First-principles data

Compound	Symmetry	System	Functional	Remark	Result
the aqueous equilibrium [Cu(C2H3O2)2(H2O)3] + C2H3O2⁻ ⇌ [Cu(C2H3O2)3(H2O)2]⁻ + H2O	-	ligand, in any protonation state: acetate	r2SCAN-D4/SMD//B3LYP-D4 with 12 explicit outer waters	the same calculation in ωB97M-V/SMD missed its lab check; the method's mean absolute error on like measurements is 2.9 log units	base-10 logarithm of the binding constant K at 25 °C 2.0
Ga vacancy near the Al$_2$O$_3$/In$_{0.5}$Ga$_{0.5}$As(110) interface	-	1.0 Å into the In0.5Ga0.5As from interface 1, the upper (110) face of In0.5Ga0.5As against Al2O3, at a site bonded to 3 As + 1 O	DFT-HSE06	one site in one model; one charge is only metastable; the defect moves or rebonds away from this site; includes a wider rearrangement of the stack; not converged with the cell's size; this method missed its lab check	+3/+1 CTL referenced to the VBM of amorphous Al$_2$O$_3$ 3.87 eV; separation between the amorphous Al$_2$O$_3$ conduction-band edge and the +3/+1 trap level, E$_C$ − E$_t$ 1.57 eV; +2/+1 trap level above the In$_{0.5}$Ga$_{0.5}$As valence band edge -0.29 eV; depth of the (+2/+1) level below the In$_{0.5}$Ga$_{0.5}$As conduction band minimum 0.81 eV; +2/+1 CTL referenced to the VBM of amorphous Al$_2$O$_3$ 3.81 eV; separation between the amorphous Al$_2$O$_3$ conduction-band edge and the +2/+1 trap level, E$_C$ − E$_t$ 1.63 eV
reaction IrCp(CO)2* → Ir(CO)2* + (Cp)* on Ir(111) precovered with 5.6 CO per nm²	-	1.61 nm² cell	r2SCAN+rVV10//rev-vdW-DF2	the same calculation in rev-vdW-DF2 missed its lab check on clean surfaces' barriers	transition-state energy referenced to the vapor-phase reactant -2.56 eV; transition-state energy relative to that on the clean surface, both referenced to the gas phase 1.11 eV
step Ti(CH$_3$)Cl$_3$* + SiCl$_3$* → Ti(CH$_3$)Cl$_2$* + SiCl$_4$* on the Si-terminated (021) facet of C49-TiSi$_2$ (axes a < c < b)	-	-	harmonic transition-state theory on optB88-vdW//rev-vdW-DF2	the same calculation in rev-vdW-DF2 missed its lab check on barriers; the surface itself rearranges; the path may rise further; only an estimate, as no saddle converged; further bonds break past the saddle	log10 of the reverse reaction rate per site in s⁻¹ at unit coverages and 300 °C 11.7
GaP (gallium phosphide)	-	Sn-vacancy pair (Sn$_\text{Ga}$–Va$_\text{Ga}$), in the lowest form on its migration path	DFT-HSE06	a rival form or path lies close; not checked against measurements	relaxation volume for q = -2, E$_F$ at the VBM -4.4 Å3; relaxation volume ΔV$_{rel}$ of the -2 charge state, Fermi energy at the conduction band edge 2.0 Å3
HfZrO4	Pc	Sr on Hf's site next to Ta on Hf's site, an ordered alloy, in its lowest form at each charge	DFT-r2SCAN	the supercell may bias an open shell's anisotropy; not checked against measurements	lowest of the three principal elastic dipole components, charge -2, Fermi level pinned to the VBM (positive = lattice dilation) 11.9 eV; intermediate principal value of the force dipole tensor (elastic dipole, positive for dilation of the crystal) in the -2 charge state, E$_F$ at the valence band top 19.2 eV; largest elastic dipole eigenvalue at charge -2, Fermi energy at the valence-band maximum (positive if the lattice expands) 24.2 eV
a 4-atom Bi cluster on bare GaAs(110)	-	lowest flat-lying form	r2SCAN+rVV10	-	minimum Bi–Bi distance within the cluster 3.04 angstrom; minimum distance to surface Ga atoms 2.71 angstrom; Bader net charge on the supported cluster (positive = electron-deficient) 0.42 e; Σm_Hirshfeld over the cluster atoms (spin only) 0.0 μ_B; binding energy of the cluster to the surface, relative to the free cluster in the same frozen geometry (positive if bound) 5.41 eV
initially bare amorphous HfO2, then modified (added HF: 0.8 per nm²)	-	recoil ejection of F from the surface, kick along the outward normal to the F atom, which has 1 F-Hf bond to the surface and lies 0.21 Å below the highest atom, 1.19 nm² cell at 0 K	DFT-r2SCAN	a learned potential made the glass	F–Hf internuclear separation for the bond holding it to the surface before the recoil is applied 1.91 angstrom; Bader partial charge on the recoil fluorine atom before it is kicked -0.70 e; mean Bader charge on the bonded Hf neighbors before the kick 2.66 e
clean Ti(0001)	-	N atom (in C2H6N; bonded to 2 C, and to 2 Ti of the surface) of reacted SiMe2(NMe2)2 (split into C4H10NSi (on Ti), 2 × H (on Ti) and C2H6N (on Ti)), coverage 0.84 per nm²	PBEsol ΔSCF on r2SCAN+rVV10 geometries	not checked against measurements; other products may be lower	vacuum-referenced N 1s binding-energy shift (work function of the adsorbate-free surface added) vs. gas-phase SiMe2(NMe2)2 (N bonded to 2 C and Si) -0.59 eV
Si3Ge (P-4m2) with Tl on 12.5% of the Ge sites (1.5×10²¹ cm⁻³)	-	ordered alloy, periodic array of neutral dopants, at the undoped r2SCAN lattice, no spin-orbit coupling	DFT-r2SCAN	not checked against measurements	hole Fermi energy (E$_v$ − E$_F$) with the acceptors replaced by host atoms and their holes compensated by jellium 0.428 eV
interstitial O near the a-HfO$_2$/a-InGaZnO$_4$ interface	-	1.1 Å into the amorphous HfO2 from interface 2, bonded to 1 Hf + 1 O + 1 Zn at charge +2, bonded to 3 Hf at charge -2	HISS	one site in one model; the same calculation in HSE06 missed its lab check	0/-2 CTL referenced to the VBM of amorphous InGaZnO$_4$ 2.91 eV
a-Ru$_{24}$W$_{36}$N$_{40}$	-	melt-quenched	DFT-PBEsol	a learned potential made the glass	ρ 13.0 g cm⁻³
HI adsorbed on Si-terminated tetragonal MoSi2(112) precovered with 5.6 I per nm²	-	1.24 nm² cell	optB88-vdW//rev-vdW-DF2	the same calculation in rev-vdW-DF2 missed its lab check on clean surfaces; the surface itself rearranges; an adsorbed state may be short-lived; the search may have missed a lower arrangement of the layer	adsorption energy penalty vs. the clean surface (positive = weaker binding) 0.08 eV
amorphous In-Ga-O with In:Ga = 1:2	-	O atom (bonded to 1 In and 2 Ga; to 2 In and 2 Ga without the defect; 2.91 Å from the defect) at an O vacancy holding one H (charge -1; as H on metal; the missing O was bonded to 2 In and 1 Ga; nearest metals Ga at 1.6 Å, In at 2.4 Å, In at 2.5 Å, Ga at 3.2 Å and Ga at 3.4 Å)	DFT-r2SCAN	such values missed their lab check; a learned potential made the glass; metals trap two of the electrons, and in HSE06 such forms are almost never as stable as charge +1; includes a lasting rearrangement of the glass	nuclear quadrupole coupling constant C_Q of ¹⁷O 6.39 MHz; EFG asymmetry parameter η 0.34
N vacancy with added O near the Si$_3$N$_4$/Si(001) interface	-	2.1 Å into the amorphous Si3N4 from interface 1	DFT-HSE06	one site in one model	total spin magnetization in charge state +1 0.00 μ_B; minimum bond length at the O atom (O–Si bond), charge state +1 1.730 angstrom; IAO charge on the oxygen atom (q = +1) -0.83 e
corundum (alumina)	-	Zn-vacancy pair (Zn$_\text{Al}$–Va$_\text{Al}$), in its lowest form at each charge	DD-r2SCAN	the pair may not be bound; the supercell may bias an open shell's anisotropy; not checked against measurements	rate of change of the formation energy with equibiaxial tensile strain in (001), charge -3, Fermi level at the top of the valence band -496 meV/%; strain sensitivity of the defect formation energy under [100] uniaxial tensile stress, signed minimum over orientations (q = -3, Fermi level at VBM) -186 meV/%; upper limit over orientations of the formation energy vs. tensile strain slope, uniaxial stress along [100], charge -3, Fermi energy at the valence band edge -157 meV/%
In-Ga-Zn oxide (amorphous, 3:1:2 metal atomic ratio)	-	O atom (bonded to 3 In and 2 Zn; 4.00 Å from the defect) at an O vacancy holding one H (charge -1; as H on metal; the missing O was bonded to 1 In and 2 Zn; nearest metals Zn at 1.8 Å, In at 1.9 Å, Zn at 1.9 Å, In at 3.1 Å and Ga at 3.5 Å)	DFT-r2SCAN	not checked against measurements; a learned potential made the glass; it may ionize in a larger cell; metals trap two of the electrons, and in HSE06 such forms are almost never as stable as charge +1; without the cell's charged background, about 0.2 eV higher per unit of positive charge; with the core hole its sign may differ	initial-state contribution to the O 1s binding energy shift from the average over O atoms in the defect-free film -0.01 eV; initial-state chemical shift of the O 1s XPS binding energy from the same atom's defect-free value -0.15 eV
beta-Ga2O3	C2/m	Al on Ga's site next to Be on Ga's site, charge +1, spin 1, on the Ga site with 4 O at a mean 1.84 Å and the Ga site with 6 O at a mean 2.00 Å, about C1 symmetry, nucleus: Ga with 4 O at 1.81 to 1.93 Å, 3.37 Å from the atom with the most spin	DFT-HSE06	the isotropic part lacks core polarization	isotropic hf interaction constant a of ⁶⁹Ga -33.0 MHz; anisotropic part (A∥ − a$_{iso}$)/2 of the ⁶⁹Ga hyperfine interaction -0.56 MHz
(111)-oriented germanium passivated with one hydrogen atom on each topmost atom	-	ordered monolayer of the alkene C12H7F17 (Ge-H* + R-CH=CH2 → Ge-CH2CH2R*, R = 1H,1H,2H,2H-perfluorodecyl), 2.41 molecules per nm², 1 per cell	r2SCAN+rVV10 on rev-vdW-DF2 geometries	not checked against measurements	SAM formation energy per molecule vs the unfunctionalized surface and gas-phase precursor (negative if exothermic) -2.06 eV
MgZnSe2	P-4m2	Sb on Zn's site, an ordered alloy	G₀W₀@r2SCAN + r2SCAN+rVV10 relaxation energies	the host's gap may be too narrow; not converged with the cell's size; not checked against measurements	(+2/+1) thermodynamic transition level above the valence band edge 0.71 eV; (+1/0) thermodynamic transition level above the valence band edge 2.38 eV; (0/-1) thermodynamic transition level above the valence band edge 2.89 eV
Sn–O bond cleavage in Sn(OH)-OSnOH (a cluster model of SnO) by HF together with H$_3$O⁺ in aqueous solution	-	3 further explicit waters, etchant at 1 mol/L, its parts already together, a path on which the metal first binds the new group	ωB97M-V/SMD//B3LYP-D4	this method missed its lab check; the change with temperature is unreliable; rough, as its top isn't a saddle; the metal has fewer neighbors than in many solids, so may react far more easily than its film; the metal may hold too few waters; ωB97M-V's barriers on metals are below measured ones; forms with a further bridge, which can be much lower, were left out	activation free energy at 80 °C (largest rise from the reactants or any earlier minimum) 37.5 kJ mol⁻¹; log10 of the per-bond transition state theory rate in s⁻¹ at 80 °C with 1 M preformed etchant complex 7.3
CdF$_2$(111) slab	-	reaction Cd* + F* + HCOOH(g) → Cd(HCOO)* + HF(g) at a top Cd atom (originally bonded to 7 F), 1.50 nm² cell	rev-vdW-DF2//r2SCAN+rVV10	not checked against measurements; a state may be metastable	reaction energy ΔE for taking up the ligand -0.19 eV
AlSb (F-43m) with Zn on 1.56% of the Al sites (2.7×10²⁰ cm⁻³)	-	periodic array of neutral dopants, at the undoped r2SCAN+rVV10 lattice, no spin-orbit coupling	DFT-r2SCAN	the same calculation in HSE06 missed its lab check	optical effective mass of holes m*$_{opt}$ 0.411 m0; Drude plasma frequency 0.947 eV
a single Bi adatom on Cu(110)	-	-	transition-state theory on RPBE with r2SCAN+rVV10's prefactor	the same calculation in r2SCAN+rVV10 missed its lab check on barriers	surface-diffusion hop rate per path, second-lowest-barrier direction, 25 °C 2.7e-08 s⁻¹; surface-diffusion hop rate per path, second-lowest-barrier direction, 100 °C 0.00025 s⁻¹; surface-diffusion hop rate per path, second-lowest-barrier direction, 250 °C 8.5 s⁻¹; surface-diffusion hop rate per path, second-lowest-barrier direction, 400 °C 2700 s⁻¹
AlN in the flat-layer P6_3/mmc-type hexagonal structure (planarity imposed), with Be on 4.17% and Ge on 4.17% of cation sites	-	stress-free, one quasi-random Al44Be2Ge2N48 cell	HSE06 on r2SCAN+rVV10 geometries	this method missed its lab check	theoretical energy gap (counting any defect levels) 4.19 eV
Al3Zr	I4/mmm	interstitial C next to a vacancy of Al, vacancy on the 4e Al site, in a hole beside the vacant site, D023 structure	PBEsol + defect scattering theory	not checked against measurements	Δρ$_0$,avg/c in the dilute limit 22.5 μΩ cm per at.%
amorphous In-Zn-O with In:Zn = 1:1	-	O atom (bonded to 3 In and 1 Zn; 3.14 Å from the defect) at an O vacancy holding two H (charge +2; as one H on metal and a hydroxyl; the missing O was bonded to 2 In and 2 Zn; nearest metals Zn at 1.9 Å, In at 2.1 Å, Zn at 2.6 Å, In at 3.0 Å and In at 3.6 Å)	DFT-r2SCAN	not checked against measurements; a learned potential made the glass; without the cell's charged background, about 0.2 eV higher per unit of positive charge; with the core hole its sign may differ	initial-state contribution to the O 1s binding energy shift from the average over O atoms in the defect-free film 0.22 eV; initial-state chemical shift of the O 1s XPS binding energy from the same atom's defect-free value 0.15 eV
amorphous In-Ga-O with In:Ga = 1:1	-	O atom (of those within 4 Å) whose 1s level changes most at an O vacancy (charge +2)	r2SCAN with a full core hole	such values missed their lab check; a learned potential made the glass; some sites aren't minima in HSE06; some sites include a lasting rearrangement of the glass	38-site average of the O K-edge NEXAFS centroid shift with respect to the same atom in the defect-free cell -0.06 eV; O K-edge absorption centroid shift relative to the same atom without the defect, minimum over 38 sites -0.56 eV; first-moment (centroid) shift ΔE of the O K-edge absorption versus the same atom in the defect-free host, highest of 38 sites 0.61 eV; 1σ(ΔE$_{centroid}$) for O K-edge absorption over 38 sites 0.26 eV; ⟨ΔE$_{centroid}$⟩ (O K-edge XAS, same atom with defect minus without, mean over the 10 sites bonded to 2 In and 1 Ga) -0.06 eV; ⟨ΔE$_{centroid}$⟩ (O K-edge XAS, same atom with defect minus without, mean over the 3 sites bonded to 2 In and 2 Ga) -0.21 eV
process BCl$_2$(NiPr$_2$)(g) + e⁻ → BCl(NiPr$_2$)(g) + Cl⁺(g) + 2e⁻	-	-	ωB97M-V//ωB97X-D3(BJ)	not checked against measurements	thermodynamic threshold energy at 0 K 18.14 eV
2H-MoS2 (P63/mmc) with Sb on 6.25% of the S sites (2.3×10²¹ cm⁻³)	-	bulk layered crystal, periodic array of neutral dopants, at the undoped r2SCAN+rVV10 lattice, no spin-orbit coupling	TASK on r2SCAN+rVV10 geometries	not checked against measurements; its carriers are neither clearly free nor bound	doping-induced valence band edge shift (aligned at the host cores) 0.202 eV; unfolded spectral weight of the valence band maximum 91 %; antimony character of the valence band edge 4.4 %; exchange splitting of the valence band maximum (minority minus majority spin) 0.064 eV; conduction-band shift ΔE$_c$ relative to the undoped crystal, aligned at the host cores -0.008 eV; Bloch spectral weight of the CB edge 88 %
MgO (magnesium oxide)	-	Ga-H pair (Ga$_\text{Mg}$–H$_\text{i}$), charge +1, spin 1/2, about C4v symmetry, nucleus: O with 5 Mg at 2.11 to 2.20 Å and 1 Ga at 2.12 Å, 2.56 Å from the atom with the most spin, mean of 4 alike	DD-PBE0 on HSE06 geometries	this charge is never the stable one	¹⁷O isotropic hyperfine coupling constant -79.2 MHz; anisotropic part b of the ¹⁷O hyperfine interaction (A∥ = a$_{iso}$ + 2b) -12.3 MHz; ¹⁷O quadrupole coupling constant -1.84 MHz; net spin within the atom's Voronoi cell 0.075 electrons
the reaction Si3H8* → SiH3SiH2SiH2* + H* on Ru/Si-terminated CsCl-type RuSi(110) precovered with 14.4 Si per nm²	-	0.97 nm² cell	optB88-vdW//rev-vdW-DF2	not checked against measurements; the surface itself rearranges	reaction energy with each species adsorbed separately -0.59 eV